Calculated properties

Calculations on HfSn$_{3}$SSe$_{7}$ (Cm, no. 8) (-0.5% uniaxial strain along [010]) with rVV10 yield an E$_{strain}$ of 0.189 meV atom⁻¹ and a σ (uniaxial, tension positive) of -0.459 GPa.
With PBEsol, we obtain for RhHfP (Pnma, no. 62) (+3% biaxial strain in the (001) plane) an E$_{strain}$ of 30.78 meV atom⁻¹ and a mean in-plane stress σ$_{∥}$ (positive = tensile) of 10.66 GPa.
With SCAN+rVV10, we obtain for Tl$_{3}$AgNa$_{2}$S$_{6}$ (C2/m, no. 12) (+1.5% biaxial strain in the (001) plane) an E$_{strain}$ of 2.886 meV atom⁻¹ and a mean in-plane stress σ$_{∥}$ (positive = tensile) of 1.586 GPa.
With PET-MAD-S 1.6 (machine-learned potential), we obtain for AlNi$_{4}$Sc$_{2}$Si$_{3}$ (P-4m2, no. 115) (+2.25% shear strain between [110] and [001]) an E$_{strain}$ of 1.424 meV atom⁻¹ and a shearing stress (τ) of 1.524 GPa.
With PET-MAD-S 1.6 (machine-learned potential), we obtain for CuInSn (F-43m) (+2% uniaxial strain along [100], other dimensions held) an E$_{strain}$ of 2.288 meV atom⁻¹ and a σ (uniaxial, tension positive) of 1.700 GPa.
Calculations on Tl$_{3}$AsS$_{3}$ (R3m, no. 160) (+1.6% biaxial strain in the (0001) plane) with vdW-DF-cx yield an E$_{strain}$ of 1.535 meV atom⁻¹ and a mean in-plane stress σ$_{∥}$ (positive = tensile) of 0.568 GPa.
Calculations on Bi$_{3}$S$_{4}$ (R-3m, no. 166) (-1.6% biaxial strain in the (0001) plane) with HSE06+D3(BJ) (remark: doubtful) yield an E$_{strain}$ of 4.190 meV atom⁻¹.
With SevenNet-l3i5 (machine-learned potential), we obtain for Ni$_{3}$Si$_{4}$ (C2/m, no. 12) (+2.4% biaxial strain in the (010) plane) an E$_{strain}$ of 6.527 meV atom⁻¹ and a mean in-plane stress σ$_{∥}$ (positive = tensile) of 3.252 GPa.
Calculations on CS$_{14}$ (R-3m, no. 166) (+3% biaxial strain in the (0001) plane) with PET-OMAD-S+D3(BJ) (machine-learned potential) yield an E$_{strain}$ of 2.943 meV atom⁻¹ and a mean in-plane stress σ$_{∥}$ (positive = tensile) of 0.634 GPa.
With PET-OMat-S (machine-learned potential), we obtain for InCs$_{2}$Cl$_{5}$ (P4/mmm, no. 123) (+1% uniaxial strain along [100]) an E$_{strain}$ of 0.178 meV atom⁻¹ and a σ (uniaxial, tension positive) of 0.149 GPa.
With r2SCAN, we obtain for scrutinyite (lead dioxide) (+1.6% uniaxial strain along [001]) an E$_{strain}$ of 1.251 meV atom⁻¹ and a σ (uniaxial, tension positive) of 1.992 GPa.
Calculations on Zr3GeO8 (I-42m) (+2.4% shear strain between [001] and [110]) with PET-OMat-S (machine-learned potential) yield an E$_{strain}$ of 0.568 meV atom⁻¹ and a shearing stress (τ) of 0.658 GPa.
With PBEsol, we obtain for Mo$_{7}$Mn (P4/mmm, no. 123) (+1.6% biaxial strain in the (100) plane, other dimensions held) (remark: doubtful) an E$_{strain}$ of 11.99 meV atom⁻¹.
With PET-OMAD-S (machine-learned potential), we obtain for Cu$_{5}$Ti (F-43m, no. 216) (+0.5% uniaxial strain along [110]) an E$_{strain}$ of 0.198 meV atom⁻¹ and a σ (uniaxial, tension positive) of 1.001 GPa.
Calculations on Ga$_{2}$TeSe$_{2}$ (P1, no. 1) (+2.4% biaxial strain in the (001) plane, other dimensions held) with SevenNet-l3i5+D3(BJ) (machine-learned potential) yield an E$_{strain}$ of 7.404 meV atom⁻¹ and a mean in-plane stress σ$_{∥}$ (positive = tensile) of 1.720 GPa.
Calculations on Co2NiCu (P21/m) (+3% uniaxial strain along [100], other dimensions held) with PET-OMat-S (machine-learned potential) yield an E$_{strain}$ of 8.894 meV atom⁻¹ and a σ (uniaxial, tension positive) of 8.265 GPa.
With MACE-MPA-0 (machine-learned potential), we obtain for SnMnTl$_{4}$F$_{12}$ (R-3m, no. 166) (+1% biaxial strain in the (0001) plane) an E$_{strain}$ of 0.338 meV atom⁻¹ and a mean in-plane stress σ$_{∥}$ (positive = tensile) of 0.260 GPa.
Calculations on PbCoRh$_{2}$ (I4/mmm, no. 139) (+3% shear strain between [001] and [100]) with PET-OMat-S (machine-learned potential) yield an E$_{strain}$ of 2.838 meV atom⁻¹ and a shearing stress (τ) of 1.923 GPa.
Calculations on zinc-blende Si$_{0.5}$Ge$_{0.5}$ (F-43m, no. 216) (-1.2% uniaxial strain along [001]) with r2SCAN yield an E$_{strain}$ of 1.166 meV atom⁻¹ and a σ (uniaxial, tension positive) of -1.447 GPa.
Calculations on ordered Zr$_{0.5}$Ti$_{0.5}$PdSi$_{2}$ (Pm, no. 6) (+1.5% biaxial strain in the (001) plane, other dimensions held) with PET-OMat-S (machine-learned potential) yield an E$_{strain}$ of 6.905 meV atom⁻¹ and a mean in-plane stress σ$_{∥}$ (positive = tensile) of 4.492 GPa.
Calculations on C$_{4}$H$_{6}$N$_{6}$O$_{3}$ (C2/c, no. 15) (+2.4% biaxial strain in the (001) plane, other dimensions held) with rVV10 yield an E$_{strain}$ of 1.836 meV atom⁻¹ and a mean in-plane stress σ$_{∥}$ (positive = tensile) of 1.166 GPa.
With PET-MAD-S 1.6 (machine-learned potential), we obtain for Cd$_{5}$Mg$_{2}$Te$_{7}$ (R3m, no. 160) (+0.75% biaxial strain in the (0001) plane) an E$_{strain}$ of 0.710 meV atom⁻¹ and a mean in-plane stress σ$_{∥}$ (positive = tensile) of 0.433 GPa.
Calculations on Pt7Ni5 (Pmm2) (+1% biaxial strain in the (010) plane) with PET-OMat-S (machine-learned potential) yield an E$_{strain}$ of 2.680 meV atom⁻¹ and a mean in-plane stress σ$_{∥}$ (positive = tensile) of 3.141 GPa.
With EAM (force field), we obtain for TaWCo6 (Pmm2) (-2% biaxial strain in the (001) plane) an E$_{strain}$ of 8.523 meV atom⁻¹ and a mean in-plane stress σ$_{∥}$ (positive = tensile) of -5.685 GPa.
Calculations on AlTaK$_{2}$O$_{6}$ (Fm-3m, no. 225) (-4.5% uniaxial strain along [001], other dimensions held) with PET-OMat-S (machine-learned potential) yield an E$_{strain}$ of 23.47 meV atom⁻¹ and a σ (uniaxial, tension positive) of -14.83 GPa.
With PET-MAD-S 1.6 (machine-learned potential), we obtain for Ba2CaCu2Tl2O8 (I4/mmm) (+2.4% uniaxial strain along [100], other dimensions held) an E$_{strain}$ of 4.252 meV atom⁻¹ and a σ (uniaxial, tension positive) of 3.700 GPa.
Calculations on ordered CaMgSi$_{0.75}$Ge$_{0.25}$ (I4mm, no. 107) (+1.5% biaxial strain in the (001) plane, other dimensions held) with PBEsol yield an E$_{strain}$ of 3.531 meV atom⁻¹ and a mean in-plane stress σ$_{∥}$ (positive = tensile) of 1.672 GPa.
With PET-OMat-S (machine-learned potential), we obtain for HgCr2O4 (I41/amd) (-3% biaxial strain in the (100) plane) (remark: doubtful) an E$_{strain}$ of 15.70 meV atom⁻¹ and a mean in-plane stress σ$_{∥}$ (positive = tensile) of -6.976 GPa.
Calculations on ordered GeS$_{0.25}$Te$_{0.75}$ (R3m, no. 160) (+1% biaxial strain in the (0001) plane, other dimensions held) with r2SCAN yield an E$_{strain}$ of 1.446 meV atom⁻¹ and a mean in-plane stress σ$_{∥}$ (positive = tensile) of 0.985 GPa.
Calculations on BiLi$_{9}$Sb$_{2}$ (Immm, no. 71) (+1.5% biaxial strain in the (001) plane, other dimensions held) with HSE06 yield an E$_{strain}$ of 2.202 meV atom⁻¹ and a mean in-plane stress σ$_{∥}$ (positive = tensile) of 1.282 GPa.
Calculations on Sn$_{6}$CuAu$_{3}$Ni$_{2}$ (P-31m, no. 162) (+0.5% biaxial strain in the (0001) plane) with MACE-MPA-0 (machine-learned potential) yield an E$_{strain}$ of 0.461 meV atom⁻¹ and a mean in-plane stress σ$_{∥}$ (positive = tensile) of 0.710 GPa.
With PET-MAD-S 1.6 (machine-learned potential), we obtain for cubic perovskite TaSrO$_{3}$ (Pm-3m, no. 221) (+1.5% biaxial strain in the (110) plane) an E$_{strain}$ of 5.527 meV atom⁻¹ and a mean in-plane stress σ$_{∥}$ (positive = tensile) of 4.384 GPa.